r²SCAN predicts that Ni₂GeS₃ (Cc) has a 3d orbital population per Ni atom (occupied states) of 8.8, a Ni 3d-band center vs. EF (occupied states) of -1.83 eV, a 4s orbital population per Ge atom (occupied states) of 1.4, a Ge 4s-band center vs. EF (occupied states) of -9.79 eV, a 4p orbital population per Ge atom (occupied states) of 2.2 and a 3p orbital population per S atom (occupied states) of 4.6. r²SCAN gives Hf5Mn4Ni (P4/mmm) a 5d orbital population per Hf atom (occupied states) of 3.2, a Hf 5d-band center vs. EF (occupied states) of -2.17 eV, a 3d orbital population per Mn atom (occupied states) of 5.8, a Mn 3d-band center vs. EF (occupied states) of -1.90 eV, a 3d orbital population per Ni atom (occupied states) of 8.8 and a Ni 3d-band center vs. EF (occupied states) of -2.43 eV. r²SCAN gives Rh₃Sr₂Ge₅ (Ibam) a 4d orbital population per Rh atom (occupied states) of 8.5, a Rh 4d-band center vs. EF (occupied states) of -2.73 eV, a 4s orbital population per Ge atom (occupied states) of 1.5, a Ge 4s-band center vs. EF (occupied states) of -8.81 eV, a 4p orbital population per Ge atom (occupied states) of 2.9 and a Ge 4p-band center vs. EF (occupied states) of -3.30 eV. r2SCAN+rVV10 predicts that USrRb₂S₄ (P2/m) has a 4p orbital population per Rb atom (occupied states) of 6.0, a mean energy of the filled rubidium 4p states measured from the valence band edge of -11.52 eV, a 6d orbital population per U atom (occupied states) of 2.3, a 5f orbital population per U atom (occupied states) of 2.9, a mean energy of the filled uranium 5f states measured from the valence band edge of -0.99 eV and a 3p orbital population per S atom (occupied states) of 4.9. r²SCAN predicts that InRuY (P2₁/m) has a 5p orbital population per In atom (occupied states) of 2.0 and an In 5p-band center vs. EF (occupied states) of -2.80 eV. r²SCAN gives Ni₂HfScSb₂ (I4̄2d) a 5s orbital population per Sb atom (occupied states) of 1.5, a Sb 5s-band center vs. EF (occupied states) of -11.27 eV, a 5p orbital population per Sb atom (occupied states) of 3.8 and a Sb 5p-band center vs. EF (occupied states) of -4.65 eV. r2SCAN+rVV10 predicts that BiLa₄Sb₂ (I4̄2d) has a 5d orbital population per La atom (occupied states) of 2.2, a La 5d-band center vs. EF (occupied states) of -2.05 eV, a 4f orbital population per La atom (occupied states) of 0.1, a La 4f-band center vs. EF (occupied states) of -1.68 eV, a 6s orbital population per Bi atom (occupied states) of 1.6 and a Bi 6s-band center vs. EF (occupied states) of -10.92 eV. r²SCAN predicts that PtPd₂Te₂ (Ibam) has a 5p orbital population per Te atom (occupied states) of 4.0 and a Te 5p-band center vs. EF (occupied states) of -4.59 eV. r²SCAN gives Ag₄Te₂Se (C2/m) a 4d orbital population per Ag atom (occupied states) of 9.9, an Ag 4d-band center vs. EF (occupied states) of -4.42 eV, a 5s orbital population per Te atom (occupied states) of 1.9, a Te 5s-band center vs. EF (occupied states) of -11.84 eV, a 5p orbital population per Te atom (occupied states) of 4.4 and a Te 5p-band center vs. EF (occupied states) of -3.39 eV. r2SCAN+rVV10 predicts that CuS₂Cl (P2₁/c) has a 3d orbital population per Cu atom (occupied states) of 9.7, a mean energy of the filled copper 3d states measured from the valence band edge of -1.73 eV, a 3p orbital population per S atom (occupied states) of 4.1, a 3p orbital population per Cl atom (occupied states) of 5.6 and a mean energy of the filled chlorine 3p states measured from the valence band edge of -3.00 eV. r²SCAN predicts that CaBi2O3(TeO3) (R3) has a 6s orbital population per Bi atom (occupied states) of 1.7, a mean energy of the filled bismuth 6s states measured from the valence band edge of -8.80 eV, a 6p orbital population per Bi atom (occupied states) of 1.4, a mean energy of the filled bismuth 6p states measured from the valence band edge of -4.02 eV, a 5s orbital population per Te atom (occupied states) of 1.4 and a mean energy of the filled tellurium 5s states measured from the valence band edge of -8.99 eV. r²SCAN gives HfTaMnFe (P4mm) a 5d orbital population per Hf atom (occupied states) of 3.2, a Hf 5d-band center vs. EF (occupied states) of -2.30 eV, a 5d orbital population per Ta atom (occupied states) of 4.0, a Ta 5d-band center vs. EF (occupied states) of -2.65 eV, a 3d orbital population per Mn atom (occupied states) of 6.0 and a Mn 3d-band center vs. EF (occupied states) of -1.48 eV. r²SCAN gives La2FePtN (P4/mmm) a 5d orbital population per La atom (occupied states) of 2.0, a La 5d-band center vs. EF (occupied states) of -2.78 eV, a 4f orbital population per La atom (occupied states) of 0.2, a La 4f-band center vs. EF (occupied states) of -2.51 eV, a 3d orbital population per Fe atom (occupied states) of 6.5 and a Fe 3d-band center vs. EF (occupied states) of -2.89 eV. r²SCAN predicts that InAu₁₀Ba (Pmmm) has a 5p orbital population per Ba atom (occupied states) of 6.0, a Ba 5p-band center vs. EF (occupied states) of -13.79 eV, a 5d orbital population per Au atom (occupied states) of 9.8, an Au 5d-band center vs. EF (occupied states) of -4.50 eV, a 5s orbital population per In atom (occupied states) of 1.7 and an In 5s-band center vs. EF (occupied states) of -4.68 eV. r2SCAN+rVV10 gives Sr₂OIBr (C2/m) a 2p orbital population per O atom (occupied states) of 5.4, a mean energy of the filled oxygen 2p states measured from the valence band edge of -0.38 eV, a 5p orbital population per I atom (occupied states) of 5.7, a mean energy of the filled iodine 5p states measured from the valence band edge of -1.62 eV, a 4p orbital population per Br atom (occupied states) of 5.7 and a mean energy of the filled bromine 4p states measured from the valence band edge of -2.20 eV. r2SCAN+U predicts that UCaLi₂F₈ (I4̄) has a 6d orbital population per U atom (occupied states) of 1.2, a mean energy of the filled uranium 6d states measured from the valence band edge of -5.68 eV, a 5f orbital population per U atom (occupied states) of 2.5, a mean energy of the filled uranium 5f states measured from the valence band edge of -1.11 eV, a 2p orbital population per F atom (occupied states) of 5.6 and a mean energy of the filled fluorine 2p states measured from the valence band edge of -4.58 eV. r2SCAN+rVV10 predicts that BiYbLi (Pnma) has a 5d orbital population per Yb atom (occupied states) of 1.6, a 4f orbital population per Yb atom (occupied states) of 13.9, an Yb 4f-band center vs. EF (occupied states) of -0.26 eV, a 6s orbital population per Bi atom (occupied states) of 1.5, a Bi 6s-band center vs. EF (occupied states) of -11.46 eV and a 6p orbital population per Bi atom (occupied states) of 4.1. r²SCAN predicts that K2NaIrH6 (Fm-3m) has a 3p orbital population per K atom (occupied states) of 6.0, a mean energy of the filled potassium 3p states measured from the valence band edge of -12.51 eV, a 5d orbital population per Ir atom (occupied states) of 8.1, a mean energy of the filled iridium 5d states measured from the valence band edge of -0.93 eV, a 1s orbital population per H atom (occupied states) of 1.3 and a mean energy of the filled hydrogen 1s states measured from the valence band edge of -2.32 eV. r²SCAN predicts that TiMnCu4Al2 (P4/mmm) has a 3d orbital population per Ti atom (occupied states) of 3.1, a Ti 3d-band center vs. EF (occupied states) of -2.11 eV, a 3d orbital population per Mn atom (occupied states) of 5.6, a Mn 3d-band center vs. EF (occupied states) of -3.17 eV, a 3d orbital population per Cu atom (occupied states) of 9.7 and a Cu 3d-band center vs. EF (occupied states) of -3.78 eV. r²SCAN predicts that Al₂Zn₅S₈ (I4̄m2) has a 3d orbital population per Zn atom (occupied states) of 10, a mean energy of the filled zinc 3d states measured from the valence band edge of -6.19 eV, a 3p orbital population per Al atom (occupied states) of 1.6, a 3p orbital population per S atom (occupied states) of 5.0 and a mean energy of the filled sulfur 3p states measured from the valence band edge of -2.58 eV. r2SCAN+U gives MgCrF4 (C2/c) a 3d orbital population per Cr atom (occupied states) of 4.3, a mean energy of the filled chromium 3d states measured from the valence band edge of -1.24 eV, a 2p orbital population per F atom (occupied states) of 5.8 and a mean energy of the filled fluorine 2p states measured from the valence band edge of -5.66 eV. r²SCAN predicts that Sn₄Co (P3₁21) has a 3d orbital population per Co atom (occupied states) of 8.0, a Co 3d-band center vs. EF (occupied states) of -1.60 eV, a 5s orbital population per Sn atom (occupied states) of 1.5, a Sn 5s-band center vs. EF (occupied states) of -7.06 eV, a 5p orbital population per Sn atom (occupied states) of 2.5 and a Sn 5p-band center vs. EF (occupied states) of -3.58 eV. r²SCAN gives V12GaAs3 (Pmmm) a 3d orbital population per V atom (occupied states) of 4.1, a V 3d-band center vs. EF (occupied states) of -1.48 eV, a 4s orbital population per Ga atom (occupied states) of 1.2, a Ga 4s-band center vs. EF (occupied states) of -7.30 eV, a 4p orbital population per Ga atom (occupied states) of 2.8 and a Ga 4p-band center vs. EF (occupied states) of -2.66 eV. r²SCAN predicts that YLaS₃ (Pnma) has a 5d orbital population per La atom (occupied states) of 1.8, a 4f orbital population per La atom (occupied states) of 0.2, a mean energy of the filled lanthanum 4f states measured from the valence band edge of -1.72 eV, a 4d orbital population per Y atom (occupied states) of 1.7, a 3p orbital population per S atom (occupied states) of 4.7 and a mean energy of the filled sulfur 3p states measured from the valence band edge of -2.07 eV. r²SCAN gives YLa₅S₆ (C2/m) a 5d orbital population per La atom (occupied states) of 2.1, a 4f orbital population per La atom (occupied states) of 0.2, a La 4f-band center vs. EF (occupied states) of -2.44 eV, a 4d orbital population per Y atom (occupied states) of 1.9, a 3p orbital population per S atom (occupied states) of 4.5 and a S 3p-band center vs. EF (occupied states) of -4.78 eV. r2SCAN+rVV10 gives NpH2F4 (P2/m) a 6d orbital population per Np atom (occupied states) of 1.1, a mean energy of the filled neptunium 6d states measured from the valence band edge of -5.38 eV, a 5f orbital population per Np atom (occupied states) of 3.6, a mean energy of the filled neptunium 5f states measured from the valence band edge of -0.92 eV, a 1s orbital population per H atom (occupied states) of 1.0 and a mean energy of the filled hydrogen 1s states measured from the valence band edge of -3.06 eV. r2SCAN+U gives Co2O(PO4) (I41/amd) a 3d orbital population per Co atom (occupied states) of 7.0, a Co 3d-band center vs. EF (occupied states) of -3.23 eV, a 3p orbital population per P atom (occupied states) of 1.0, a P 3p-band center vs. EF (occupied states) of -6.08 eV, a 2p orbital population per O atom (occupied states) of 5.1 and an O 2p-band center vs. EF (occupied states) of -3.78 eV. r²SCAN gives Pd₂La₂Ge₃ (Cmcm) a 5d orbital population per La atom (occupied states) of 2.2, a La 5d-band center vs. EF (occupied states) of -2.54 eV, a 4f orbital population per La atom (occupied states) of 0.2, a La 4f-band center vs. EF (occupied states) of -1.86 eV, a 4d orbital population per Pd atom (occupied states) of 9.2 and a Pd 4d-band center vs. EF (occupied states) of -3.27 eV. r2SCAN+U gives PuK₂Br₄Cl₂ (C2/m) a 3p orbital population per K atom (occupied states) of 6.0, a mean energy of the filled potassium 3p states measured from the valence band edge of -12.10 eV, a 6d orbital population per Pu atom (occupied states) of 2.3, a 5f orbital population per Pu atom (occupied states) of 4.9, a mean energy of the filled plutonium 5f states measured from the valence band edge of -1.55 eV and a 4p orbital population per Br atom (occupied states) of 5.4. r²SCAN gives NaClO₂ (C2/c) a 3p orbital population per Cl atom (occupied states) of 3.5, a mean energy of the filled chlorine 3p states measured from the valence band edge of -5.91 eV, a 2p orbital population per O atom (occupied states) of 4.7 and a mean energy of the filled oxygen 2p states measured from the valence band edge of -3.74 eV. r²SCAN gives Pt₂SrBa₃O₉ (P3̄m1) a 5p orbital population per Ba atom (occupied states) of 5.9, a Ba 5p-band center vs. EF (occupied states) of -11.47 eV, a 5d orbital population per Pt atom (occupied states) of 7.3, a Pt 5d-band center vs. EF (occupied states) of -4.70 eV, a 2p orbital population per O atom (occupied states) of 5.1 and an O 2p-band center vs. EF (occupied states) of -2.69 eV. r2SCAN+rVV10 predicts that LaCsCl₄ (Pnma) has a 5p orbital population per Cs atom (occupied states) of 6.0, a mean energy of the filled cesium 5p states measured from the valence band edge of -5.95 eV, a 5d orbital population per La atom (occupied states) of 1.5, a 4f orbital population per La atom (occupied states) of 0.2, a mean energy of the filled lanthanum 4f states measured from the valence band edge of -1.26 eV and a 3p orbital population per Cl atom (occupied states) of 5.5.